Relaxed structures from a DFT study of a Ga vacancy near the interface of Al2SiO5 on GaN(0001)

They can include metastable forms and reference structures, such as a clean host or a free molecule. Learned potentials proposed many of the starting structures, and made any amorphous part.

A periodic cell (Al60Ga149H8N150O152Si30, charge +4, net moment 1 μB), relaxed in HSE06:
549
Lattice="11.037 11.47 0 -11.92 11.47 0 0.5053 -0.5656 23.5528" pbc="T T T"
N 0.485 1.698 0.049
N 2.709 3.996 0.023
N -4.231 8.6 0.029
N 7.238 8.646 0.026
N -10.456 10.161 0.035
N 1.005 10.15 0.026
N 3.142 12.422 0.044
N -3.897 17.048 0.034
N -3.417 5.567 0.098
Ga 3.633 7.54 0.064
N -1.167 7.85 0.053
N -2.087 10.885 0.077
N 9.399 10.9 0.071
N -8.316 12.406 0.056
N 0.017 13.156 0.062
N 2.248 15.464 0.1
N -1.634 19.338 0.071
Ga -7.415 16.124 0.21
Ga -7.833 7.566 0.511
Ga -5.601 9.85 0.549
Ga 5.856 9.87 0.514
Ga -3.448 12.214 0.497
Ga 8.028 12.212 0.494
Ga -6.535 12.976 0.532
Ga 4.941 12.985 0.511
Ga -4.382 15.216 0.497
Ga -0.798 3.026 0.61
Ga 1.407 5.302 0.551
Ga -1.613 6.009 0.59
Ga -4.789 6.842 0.631
Ga 0.602 8.349 0.626
Ga -8.637 10.569 0.587
Ga 2.816 10.589 0.555
Ga -1.256 14.495 0.627
Ga 7.119 15.22 0.559
Ga 4.059 16.009 0.594
Ga 0.977 16.8 0.642
Ga -2.063 17.496 0.601
Ga -5.227 18.359 0.638
N 4.881 6.384 0.701
Ga -2.54 9.092 0.695
Ga -11.783 11.401 0.701
Ga -0.33 11.401 0.705
Ga -9.649 13.68 0.662
Ga 1.789 13.697 0.685
Ga 0.155 19.829 0.658
Ga -2.972 20.582 0.71
N -3.877 3.754 2.521
N 1.415 5.289 2.529
N -7.853 7.589 2.518
N -5.621 9.914 2.518
N 5.873 9.91 2.506
N 2.764 10.625 2.535
N -3.442 12.177 2.478
N 8.053 12.175 2.476
N 4.958 12.928 2.491
N -6.523 13.007 2.523
N -4.336 15.231 2.5
N -4.848 18.392 2.535
N -0.782 2.986 2.564
N -1.648 6.055 2.552
N -4.756 6.832 2.583
N 0.631 8.328 2.57
N -2.516 9.114 2.615
N -8.7 10.647 2.554
N -11.795 11.402 2.62
N -0.328 11.377 2.624
N -9.6 13.701 2.596
N 1.841 13.685 2.61
N -1.237 14.461 2.578
N 4.072 15.987 2.559
N 0.999 16.786 2.588
N -2.062 17.519 2.558
N 0.133 19.827 2.589
N -2.941 20.611 2.629
N 4.522 4.809 3.147
Ga 0.533 1.71 3.238
Ga -2.564 2.487 3.168
Ga 2.625 3.988 3.245
Ga -0.393 4.75 3.203
Ga -3.446 5.544 3.177
Ga -6.536 6.313 3.171
Ga -1.229 7.828 3.22
Ga -4.321 8.614 3.198
Ga 7.206 8.682 3.235
Ga -7.385 9.357 3.176
Ga -10.452 10.131 3.236
Ga 1.008 10.13 3.246
Ga -2.122 10.911 3.216
Ga 9.388 10.928 3.224
Ga -5.197 11.68 3.177
Ga 6.319 11.729 3.173
Ga -8.261 12.409 3.216
Ga 3.194 12.467 3.199
Ga 0.08 13.183 3.243
Ga -3.001 13.942 3.173
Ga 5.393 14.728 3.169
Ga 2.314 15.493 3.2
Ga -0.75 16.241 3.208
Ga -3.793 16.951 3.202
Ga 1.458 18.556 3.231
Ga -1.626 19.302 3.223
Ga 1.649 6.947 3.348
Ga 4.195 9.707 3.299
Ga -6.011 14.727 3.292
N 4.309 5.886 3.753
N 4.868 6.174 4.985
N -2.553 2.465 5.118
N -0.327 4.759 5.139
N -3.426 5.528 5.128
N -6.53 6.298 5.127
N -4.312 8.597 5.144
N 4.08 9.342 5.137
N -7.397 9.356 5.138
N -5.186 11.641 5.133
N 6.279 11.647 5.125
N 3.194 12.394 5.146
N -2.986 13.931 5.126
N 5.394 14.702 5.119
N -3.853 16.96 5.14
N 0.535 1.692 5.179
N 2.725 3.954 5.178
N 1.859 7.05 5.198
N -1.198 7.832 5.156
N 7.146 8.591 5.159
N -10.486 10.127 5.18
N 0.998 10.119 5.177
N -2.104 10.893 5.157
N 9.365 10.891 5.164
N -8.284 12.399 5.168
N 0.104 13.167 5.184
N -6.053 14.653 5.212
N 2.308 15.46 5.152
N -0.767 16.228 5.152
N 1.434 18.54 5.174
N -1.652 19.299 5.168
Ga 6.779 6.781 5.716
Ga 0.097 -0.095 5.833
Ga 2.293 2.164 5.841
Ga -0.796 2.969 5.786
Ga -3.88 3.741 5.761
Ga 1.416 5.233 5.843
Ga -1.665 6.038 5.769
Ga -4.769 6.807 5.761
Ga -7.829 7.575 5.8
Ga 3.627 7.568 5.784
Ga -2.556 9.107 5.787
Ga 8.947 9.102 5.803
Ga -5.642 9.856 5.796
Ga 5.86 9.878 5.827
Ga -8.717 10.606 5.828
Ga -0.349 11.392 5.828
Ga -3.428 12.156 5.798
Ga 8.051 12.166 5.797
Ga -6.516 12.867 5.819
Ga 4.954 12.936 5.784
Ga 1.87 13.69 5.815
Ga -1.222 14.449 5.789
Ga -4.286 15.182 5.82
Ga 4.073 15.989 5.772
Ga 1.001 16.749 5.793
Ga -2.072 17.508 5.784
Ga 0.123 19.815 5.824
Ga 0.534 8.366 5.851
Ga 2.732 10.643 5.851
Ga -7.422 15.828 5.863
N 6.679 6.779 7.649
N -0.786 2.972 7.723
N -3.88 3.729 7.705
N -1.649 6.037 7.698
N -4.775 6.805 7.706
N 3.644 7.548 7.702
N -7.833 7.574 7.741
N -2.547 9.099 7.728
N 8.922 9.087 7.742
N -5.651 9.866 7.747
N 5.818 9.866 7.745
N -3.421 12.159 7.741
N 8.051 12.155 7.736
N 4.938 12.931 7.72
N -1.221 14.447 7.733
N -4.311 15.198 7.746
N 4.063 15.984 7.717
N 0.994 16.749 7.735
N -2.093 17.511 7.716
N 0.081 -0.097 7.79
N 2.298 2.197 7.792
N 4.491 4.494 7.757
N 1.429 5.268 7.751
N 0.573 8.357 7.774
N -8.729 10.614 7.787
N 2.75 10.611 7.785
N -0.346 11.375 7.78
N -6.534 12.917 7.751
N 1.868 13.671 7.774
N 0.123 19.831 7.772
Ga -3.437 5.532 8.289
Ga -1.214 7.826 8.343
Ga 7.148 8.567 8.346
Ga 6.272 11.675 8.349
Ga -3.868 17.002 8.307
Ga 0.51 1.692 8.405
Ga -2.549 2.476 8.374
Ga 2.724 3.992 8.431
Ga -0.345 4.75 8.357
Ga -6.537 6.285 8.392
Ga 4.942 6.274 8.398
Ga 1.876 7.048 8.4
Ga -4.32 8.581 8.364
Ga -7.406 9.331 8.447
Ga 4.064 9.32 8.429
Ga -2.123 10.869 8.416
Ga 9.342 10.866 8.426
Ga -5.192 11.65 8.366
Ga -8.28 12.384 8.424
Ga 3.203 12.398 8.421
Ga 0.086 13.168 8.393
Ga -2.97 13.935 8.393
Ga -6.083 14.696 8.387
Ga 5.379 14.723 8.362
Ga 2.313 15.479 8.387
Ga -0.764 16.23 8.357
Ga 1.45 18.534 8.384
Ga -1.641 19.296 8.367
Ga -10.488 10.139 8.471
Ga 0.984 10.142 8.48
N -3.42 5.543 10.204
N -3.852 17.023 10.226
N -2.538 2.49 10.327
N -0.332 4.744 10.283
N 4.936 6.259 10.334
N 1.871 7.038 10.322
N -1.178 7.818 10.258
N -4.324 8.573 10.305
N 7.128 8.555 10.275
N -5.196 11.686 10.287
N 6.261 11.693 10.259
N -2.968 13.961 10.345
N -6.102 14.737 10.316
N 5.369 14.734 10.305
N 2.298 15.475 10.348
N -0.754 16.228 10.3
N 4.49 17.731 10.344
N 1.455 18.533 10.312
N -1.61 19.288 10.301
N 0.496 1.697 10.358
N 2.71 4.012 10.379
N -7.408 9.314 10.408
N 4.059 9.278 10.369
N -2.158 10.865 10.38
N 9.297 10.854 10.399
N -8.273 12.4 10.377
N 3.199 12.38 10.383
N 0.063 13.162 10.35
N -10.498 10.183 10.476
N 0.976 10.168 10.475
Ga -3.886 3.797 10.848
Ga -1.658 6.047 10.798
Ga -2.089 17.512 10.846
Ga 2.281 2.2 10.888
Ga -4.765 6.778 10.865
Ga 6.713 6.773 10.892
Ga 0.558 8.322 10.93
Ga -5.624 9.878 10.93
Ga 5.837 9.878 10.882
Ga -6.501 12.932 10.932
Ga 4.964 12.939 10.946
Ga 1.844 13.677 10.882
Ga -4.317 15.267 10.862
Ga 0.995 16.778 10.94
Ga 0.148 19.804 10.94
Ga -0.791 3.01 10.99
Ga 4.486 4.51 11.016
Ga 1.373 5.29 11.01
Ga -2.551 9.026 10.99
Ga 8.897 9.013 10.988
Ga -0.433 11.409 11.045
Ga 11.037 11.407 11.035
Ga -3.462 12.176 10.965
Ga 7.986 12.188 10.957
Ga -1.213 14.478 10.976
Ga 4.054 15.98 11.037
Ga -7.84 7.522 11.107
Ga 3.615 7.499 11.094
Ga -8.669 10.616 11.12
Ga 2.809 10.583 11.107
H -2.317 8.751 12.479
H -2.975 20.079 12.466
O -1.719 5.752 12.612
O -4.66 6.403 12.645
O 6 10.362 12.584
O 2.264 2.055 12.75
O -3.911 3.845 12.701
O 0.887 8.192 12.741
O -5.442 10.29 12.654
O 1.783 13.561 12.737
O -4.32 15.287 12.711
O -2.129 17.132 12.685
O -5.098 17.851 12.672
O 0.581 19.73 12.739
O 3.507 6.958 12.842
O -3.546 12.506 12.837
O 7.892 12.573 12.819
O -6.414 13.275 12.791
O 5.02 13.305 12.803
O 0.747 16.962 12.832
O -0.396 0.383 12.872
O -0.391 3.158 12.877
O 4.171 4.152 12.864
O 1.019 5.441 12.896
O 3.27 10.38 12.873
O -8.198 10.688 12.903
O -0.829 11.829 12.902
O -0.804 14.632 12.875
O 3.694 15.632 12.903
O 3.141 18.56 12.888
Al -3.277 5.45 13.44
Al -4.754 13.71 13.408
Al 6.672 13.75 13.429
Al 0.61 1.784 13.495
Al 0.172 13.243 13.513
Al -8.007 13.725 13.526
Al -0.76 16.314 13.455
Al -3.72 16.912 13.503
Al -0.559 4.817 13.594
Al 3.414 13.717 13.586
Al 2.097 6.576 13.743
Al 9.07 11.672 13.844
Al 1.72 18.147 13.777
Al -2.401 11.601 13.899
O -3.282 10.005 14.048
O 8.143 10.119 13.98
Si -4.973 10.006 14.131
Si 6.459 10.105 14.067
Si 0.569 8.821 14.184
Si 0.137 20.334 14.172
Al -5.152 7 14.255
Al 6.362 7.074 14.265
Si 4.277 4.777 14.389
O 1.283 10.244 14.422
Si 2.843 10.794 14.352
Si -8.609 10.891 14.425
Si 3.809 16.227 14.437
O -1.411 20.409 14.399
O -10.104 10.225 14.509
O -2.297 4.48 14.631
O -3.375 6.962 14.593
O 5.95 8.68 14.593
O 3.016 12.355 14.602
O -3.781 18.536 14.567
O -5.527 8.597 14.657
O -0.928 8.692 14.662
O 5.473 5.695 14.832
Al 8.857 8.657 14.789
O -8.367 12.479 14.773
O 5.113 17.028 14.83
Al -2.63 8.534 14.937
O -3.218 16.005 14.924
O 2.831 5.309 15.019
O -7.657 14.715 15.04
O 0.709 19.026 15.046
O 0.847 1.653 15.138
O 1.359 7.614 15.054
O 6.047 11.224 15.13
O -4.655 13.778 15.088
O 6.716 13.986 15.101
O 3.613 14.718 15.119
O 2.498 16.996 15.093
O -5.351 11.098 15.228
O 0.331 13.183 15.188
O -0.732 16.739 15.215
O -0.254 5.431 15.419
O 9.255 12.26 15.417
O -2.164 12.136 15.493
O -7.906 10.338 15.847
O 3.535 10.287 15.812
Si -2.13 16.245 16.009
Si -1.743 4.894 16.076
Al 0.357 6.851 16.349
O 8.622 9.196 16.383
Al -8.031 13.608 16.431
Al -0.36 18.275 16.392
O -2.972 9.151 16.486
Al 5.132 11.118 16.582
Al 0.598 12.257 16.555
Si -5.126 13.875 16.562
Si 6.232 13.929 16.584
Al 1.137 1.177 16.717
Al -6.266 11.021 16.675
Al 3.139 13.888 16.726
Al 2.461 4.671 16.759
O -6.445 12.895 16.832
O 4.861 13.009 16.802
O -1.79 14.867 16.828
O -2.175 6.16 16.934
O 0.745 10.544 16.887
O 1.334 14.98 16.936
O -2.158 17.609 16.947
O -1.533 3.561 16.98
O -10.718 10.821 16.987
Al 8.97 12.597 17.012
Al -2.397 12.74 17.038
Al 2.3 16.535 16.962
O 1.362 3.327 17.062
O -5.39 15.33 17.143
O 2.231 12.435 17.269
O -9.109 12.54 17.321
O 6.159 15.35 17.291
O -0.761 19.746 17.258
O 1.623 6.112 17.355
O -0.233 8.054 17.445
Al 2.656 10.634 17.372
Al -8.864 10.707 17.374
O 0.956 17.671 17.412
O 3.845 3.778 17.505
O 4.068 7.041 17.467
O 7.323 13.066 17.546
O -4.058 13.168 17.618
O 6.841 6.886 17.653
O 6.54 10.092 17.715
Al -0.206 14.712 17.662
O 3.539 15.354 17.737
O 3.348 18.051 17.711
O -4.925 6.818 17.793
Si 8.137 9.645 17.794
Al -0.098 3.273 17.92
Si -3.349 9.674 17.91
O -4.953 10.174 17.933
O -0.627 12.843 17.879
Si -0.076 20.997 17.913
O -0.339 1.43 17.96
Si 0.413 9.387 17.993
O -9.496 9.093 18.127
O 2.052 9.057 18.187
O -7.299 10.765 18.198
O 4.23 10.811 18.174
O -2.534 11.145 18.231
O 8.909 11.135 18.195
Al -3.384 18.245 18.198
Al -3.214 6.74 18.252
Si 5.416 7.108 18.316
Al 2.555 7.328 18.305
Al -6.559 15.542 18.382
Al 1.879 18.826 18.441
Si -6.299 6.824 18.578
Al 5.06 15.509 18.621
O 8.506 8.458 18.832
O -3.107 8.424 18.912
O -0.549 15.623 19.106
Al -6.197 9.874 19.169
O -0.246 10.156 19.215
Al 5.5 10.158 19.191
O -0.73 21.634 19.217
O 5.315 5.661 19.253
Al -1.172 11.594 19.279
Al 10.258 11.581 19.276
O -3.057 16.833 19.287
O -0.279 4.181 19.399
O -2.796 5.391 19.382
O -6.689 8.211 19.36
O 5.13 8.358 19.376
Al 7.047 13.211 19.38
Al -4.358 13.487 19.452
O -2.683 14.1 19.479
O -2.425 2.629 19.581
O -5.875 14.431 19.618
O 4.835 16.994 19.598
O 5.694 14.252 19.68
Si -2.07 15.638 19.656
Si -1.892 4.188 19.814
O 2.242 6.919 19.92
O 6.692 11.531 19.901
O 1.639 18.502 20.074
O -4.374 11.97 20.38
O -0.861 0.91 20.907
O -5.967 10.089 20.933
O -1.239 12.41 20.896
Al 5.531 6.006 20.962
O 5.334 10.139 21.089
O 2.366 4.694 21.232
O 1.348 2.571 21.264
O -2.047 7.248 21.319
O 6.413 7.423 21.342
O -5.117 7.479 21.32
O 2.907 9.081 21.307
O -8.476 9.19 21.345
O 8.013 9.879 21.347
O -10.223 11.123 21.293
O 1.276 11.133 21.305
O 0.978 14.072 21.335
O -4.267 14.194 21.326
O -1.72 15.361 21.282
O 1.911 16.219 21.313
O -2.487 18.809 21.307
O -1.493 3.885 21.419
O 0.424 6.086 21.426
Si 2.301 6.324 21.398
Al 4.589 8.555 21.406
O 0.257 8.656 21.438
O -3.365 9.812 21.393
O 7.136 13.331 21.394
O -7.427 13.735 21.4
Al -2.118 2.155 21.542
Al 0.403 4.216 21.453
Al -5.833 5.866 21.529
Al -6.837 8.47 21.504
Si -4.587 10.832 21.5
Si 6.764 10.877 21.476
Al -2.516 13.707 21.476
O 4.137 14.016 21.467
Si -5.908 14.411 21.472
Si 5.752 14.37 21.546
O 6.215 15.912 21.514
O -0.094 17.532 21.501
Si 1.964 17.849 21.505
O 3.6 18.192 21.547
O -0.151 20.13 21.47
O 4.039 6.739 21.574
Al 0.059 15.73 21.609
Al 0.776 0.998 21.749
Al 3.014 3.133 21.716
Al -3.526 8.097 21.665
Al 7.961 8.158 21.678
Si -9.92 9.635 21.808
Si 1.514 9.633 21.797
Al 0.366 12.501 21.756
Al 2.607 14.692 21.809
O -6.25 15.988 21.763
Si -0.568 7.334 21.856
Si -1.005 18.817 21.871
H -2.951 5.002 22.633
H -1.602 10.252 22.612
H 9.906 10.257 22.607
H -7.825 11.879 22.588
H 3.612 11.888 22.577
H -3.344 16.503 22.569
N 2.283 6.521 23.308
N -4.719 11.144 23.274
N 6.739 11.145 23.272
N -2.028 1.946 23.435
N 4.629 8.787 23.447
N -2.487 13.424 23.388
N -5.662 14.163 23.441
N 5.861 14.175 23.448
N 1.875 18.019 23.384
N 0.209 4.192 23.457
N -6.003 5.73 23.537
N -6.816 8.774 23.468
N -0.233 15.667 23.535
